{"formula": "iron hafnium zirconium nitride FeHf2ZrN5", "sg": "Cm, No. 8", "xc": "r2SCAN", "largest atomic magnetic moment [Bohr magnetons]": 3.23, "magnetic polarization J [T]": 0.00, "magnitude of the spin polarization at the Fermi level [%]": 64}
{"formula": "FeLiAsO4", "sg": "Pc, No. 7", "xc": "r2SCAN+U", "remark": "the magnetic order is undecided", "magnetic moment per atom [μ_B/atom]": 0.0}
{"formula": "AlPO4", "sg": "Pnma, No. 62", "case": "(110) face", "xc": "r2SCAN", "surface energy [J m-2]": 0.8}
{"formula": "barium copper iron fluoride BaCuFeF6", "sg": "P21/c, No. 14", "xc": "r2SCAN+U", "atomic volume [Å³ per atom]": 14}